Q: What does mTASK give for SrLa2TiO6 (R-3)?
A: The theoretical smallest direct gap is 4.482 eV.

Task: estimate the HSE03 result for HfTiMnPt (P4mm).
Answer: wavenumber of the lowest-lying optical phonon at the Brillouin zone centre (negative if imaginary) 118.7 1/cm

Q: What does r2SCAN+D3(BJ)-ATM give for Fr$_2$ScInI$_6$ (Fm$\bar{3}$m) (remark: without LO-TO splitting)?
A: The top zone-centre optical mode is 197 1/cm.

Task: estimate the hybrid DFT (HSE06) result for TiNbSi2As2 (P4mm) (remark: without LO-TO splitting).
Answer: top zone-centre optical mode 427 1/cm

Task: estimate the HSE03 result for BiAuOSe (Cmme).
Answer: theoretical energy band gap 0.23 eV

As measured, unstrained Ca3Al2As4 (C2/c) has a density of 3.71 g/cm³ (X-ray density, X-ray diffraction).
Task: estimate the hybrid DFT (HSE06) result for Ca$_3$Al$_2$As$_4$ (C2/c) ((010)-plane biaxial strain: -1.2%).
Answer: unit-cell parameter a 12.85 Å, b lattice parameter 10.19 Å, length of lattice vector c 6.557 Å, crystallographic density D$_x$ 3.669 g/cc, nearest-neighbor distance averaged over all atoms 2.599 Å and shortest center-to-vertex distance in the Ca coordination polyhedron 2.872 Å

Q: What does PET-MAD-S 1.6 (machine-learned potential) give for Bi$_2$O$_2$Te (I4/mmm)?
A: The wavenumber of the lowest-lying optical phonon at the Brillouin zone centre (negative if imaginary) is 33.16 1/cm.

Q: What does hybrid DFT (HSE06) give for RhNiCuSi (F$\bar{4}$3m)?
A: The theoretical energy band gap is 0.00 eV.